DFT results

Crystal, Space group, System, Method, Remark, Result
In4Au3, #220, "neutral Au on the In site, 28 atoms per supercell", r2SCAN meta-GGA, doubtful, electronic DOS in a window of about ±0.4 eV centered on the Fermi energy 0.281 states/eV per atom
Pd3Cr, #69, "neutral O interstitial, supercell of 32 atoms, under palladium-rich conditions", r2SCAN meta-GGA, -, E_f -0.29 eV